DFT results

Formula & Symmetry & Case & Theory & Remark & Calculated band gap without the fault [eV] \\
\hline
zinc sulphide (ZnS) & P63mc & growth-type intrinsic stacking fault (I1) on (0001), repeated every 47 Å & HSE06 on r2SCAN geometries & - & 3.443 \\
silicon carbide (SiC) & F-43m & (111) intrinsic stacking fault, under 3% tensile strain along the plane's normal, counting the work against that constant stress, repeated every 52 Å & HSE06 on r2SCAN geometries & not checked against measurements & 2.142 \\
InP & F-43m & extrinsic stacking fault on (111), repeated every 55 Å & HSE06 on r2SCAN geometries & - & 1.350 \\
cadmium sulphide (CdS) & P63mc & (11-20) PSF, with a shift of 1/2[1-101], repeated every 29 Å & HSE06 on r2SCAN geometries & not checked against measurements & 2.193 \\
gallium antimonide (GaSb) & F-43m & three-layer twin on (111), both faces together, repeated every 53 Å & HSE06 on r2SCAN geometries & not checked against measurements & 0.764 \\
indium antimonide (InSb) & F-43m & APB on (110), after sliding sideways from the ideal structure, under 3% tensile strain along the plane's normal, counting the work against that constant stress, repeated every 31 Å & HSE06 on r2SCAN geometries & not checked against measurements; the cell has little or no gap & 0.054 \\
CdSe & F-43m & twin lamella three spacings thick on (111), both faces together, repeated every 53 Å & TASK on r2SCAN geometries & not checked against measurements & 2.027 \\
gallium phosphide (GaP) & P63mc & four-layer cubic inclusion on (0001), both faces together, repeated every 57 Å & TASK on r2SCAN geometries & not checked against measurements & 2.332 \\